First-principles data

When an Y_In center in cubic In2O3 (+2 charge state on the C2 indium site, excluding phonon scattering by free carriers) is calculated with PBEsol (partly with r²SCAN force constants) + T-matrix and Boltzmann transport (remark: the same calculation in r2SCAN missed its lab check on dopants that give free carriers; the defect's scattering is probably a little low), the defect density threshold for 10% suppression of κ_ph at T = 300 K is 5.4e+19 cm⁻³ and the defect density threshold for 50% suppression of κ_ph at T = 300 K is 9e+20 cm⁻³.
When V on Al's site in α-Al2O3 (R-3c) (charge +2, no free-carrier scattering, averaged over directions) is calculated with PBEsol (partly with r²SCAN force constants) + T-matrix and Boltzmann transport (remark: the same calculation in r2SCAN missed its lab check on dopants that give free carriers; the defect's scattering is probably a little low), the defect density threshold for 10% suppression of κ_ph at T = 300 K is 4.6e+19 cm⁻³ and the defect density threshold for 50% suppression of κ_ph at T = 300 K is 8.7e+20 cm⁻³.
We ran PBEsol (partly with r²SCAN force constants) + T-matrix and Boltzmann transport on Cu on Ga's site in zinc-blende GaSb (F-43m) (charge -2, no free-carrier scattering) (remark: the same calculation in r2SCAN missed its lab check on dopants that give free carriers; the defect's scattering is probably a little low; the host's gap nearly or wholly closes in this functional) and found that its defect density threshold for 10% suppression of κ_ph at T = 300 K is 4.4e+19 cm⁻³ and its defect density threshold for 50% suppression of κ_ph at T = 300 K is 7e+20 cm⁻³.
We ran HSE06 (partly with r²SCAN force constants) + T-matrix and Boltzmann transport on an Au_In center in zinc blende InAs (F-43m) (charge q = 0, 2S = 2) (remark: the same calculation in r2SCAN missed its lab check; leaves out scattering by the defect's spin or reorientation; from a small supercell, whose images affect the defect strongly) and found that its defect density threshold for 10% suppression of κ_ph at T = 300 K is 1.2e+18 cm⁻³ and its defect density threshold for 50% suppression of κ_ph at T = 300 K is 2.9e+19 cm⁻³.
We ran r²SCAN + T-matrix and Boltzmann transport on a Se_O center in monoclinic Ga2O3 (3-coordinated O site (2 octahedral Ga neighbours), q = +2, off-center Se, phonon–free-carrier scattering excluded, averaged over directions) (remark: this method missed its lab check on dopants that give free carriers; the defect's scattering is probably a little low) and found that its defect density threshold for 10% suppression of κ_ph at T = 300 K is 2.1e+19 cm⁻³ and its defect density threshold for 50% suppression of κ_ph at T = 300 K is 3.3e+20 cm⁻³.
We ran HSE06 (partly with r²SCAN force constants) + T-matrix and Boltzmann transport on a P_i center in zinc blende AlAs (F-43m) (defects of charge -1, ignoring scattering from mobile carriers) (remark: the same calculation in r2SCAN missed its lab check on dopants that give free carriers; the defect's scattering is probably a little low; from a small supercell, whose images affect the defect strongly) and found that its defect density threshold for 10% suppression of κ_ph at T = 300 K is 2.2e+18 cm⁻³ and its defect density threshold for 50% suppression of κ_ph at T = 300 K is 2.9e+19 cm⁻³.
We ran HSE06 (partly with r²SCAN force constants) + T-matrix and Boltzmann transport on a S_As center in cubic BAs (F-43m) (charge-neutral, 1 unpaired spin) (remark: the same calculation in r2SCAN missed its lab check; leaves out scattering by the defect's spin or reorientation; from a small supercell, whose images affect the defect strongly; the force constants are rough) and found that its defect density threshold for 10% suppression of κ_ph at T = 300 K is 6.4e+17 cm⁻³ and its defect density threshold for 50% suppression of κ_ph at T = 300 K is 6.4e+18 cm⁻³.
When an Au_In center in ZnInGaO4 (R3m) (ordered cell, q = +2, no phonon-electron scattering, isotropic average) is calculated with r²SCAN + T-matrix and Boltzmann transport (remark: this method missed its lab check on dopants that give free carriers; the defect's scattering is probably a little low; the change in the bonds probably reaches beyond the atoms calculated; the real, disordered material conducts heat much less well), the defect density threshold for 50% suppression of κ_ph at T = 300 K is 9.4e+20 cm⁻³.
We ran HSE06 (partly with r²SCAN force constants) + T-matrix and Boltzmann transport on a Co_i center in 4H-SiC (4H, q = +1, S = 2/2, phonon–free-carrier scattering neglected, isotropic average) (remark: the same calculation in r2SCAN missed its lab check on dopants that give free carriers; the defect's scattering is probably a little low; leaves out scattering by the defect's spin or reorientation) and found that its defect density threshold for 10% suppression of κ_ph at T = 300 K is 3.4e+18 cm⁻³ and its defect density threshold for 50% suppression of κ_ph at T = 300 K is 6.7e+19 cm⁻³.
When a Re_Ga center in wurtzite GaN (q = +2, 2 unpaired e⁻, directional avg., excl. free-carrier scattering) is calculated with HSE06 (partly with r²SCAN force constants) + T-matrix and Boltzmann transport (remark: the same calculation in r2SCAN missed its lab check on dopants that give free carriers; the defect's scattering is probably a little low; leaves out scattering by the defect's spin or reorientation; from a small supercell, whose images affect the defect strongly), the defect density threshold for 10% suppression of κ_ph at T = 300 K is 3.3e+18 cm⁻³ and the defect density threshold for 50% suppression of κ_ph at T = 300 K is 5e+19 cm⁻³.
We ran r²SCAN + T-matrix and Boltzmann transport on B on Zn's site in ZnTe (F-43m) (charge +1, no free-carrier scattering) (remark: this method missed its lab check on dopants that give free carriers; the defect's scattering is probably a little low) and found that its defect density threshold for 10% suppression of κ_ph at T = 300 K is 3.4e+19 cm⁻³ and its defect density threshold for 50% suppression of κ_ph at T = 300 K is 5.2e+20 cm⁻³.
When a Fe_Al center in zinc blende AlP (charge q = 0, 2S = 5) is calculated with HSE06 (partly with r²SCAN force constants) + T-matrix and Boltzmann transport (remark: the same calculation in r2SCAN missed its lab check; leaves out scattering by the defect's spin or reorientation), the defect density threshold for 10% suppression of κ_ph at T = 300 K is 1.2e+19 cm⁻³ and the defect density threshold for 50% suppression of κ_ph at T = 300 K is 1.8e+20 cm⁻³.